{"formula": "Ca2PtSe", "sg": "P4/mmm", "xc": "DFT (PBEsol)", "Hill shear modulus [GPa]": 27.82, "VRH Young's modulus [GPa]": 71.43, "C11 [GPa]": 89.42, "C12 [GPa]": 55.74, "C13 [GPa]": 20.77}